Calculated properties

amorphous InGaZnO4 (cooled at 3 K/ps), O atom (bonded to 1 In and 3 Zn at 1.90 to 2.39 Å), defect-free, quenched sample 1 by LAK on r2SCAN geometries (remark: such values missed their lab check; a learned potential made the glass; the sign means little, as η is near 1) => quadrupole coupling C_Q of ¹⁷O -3.14 MHz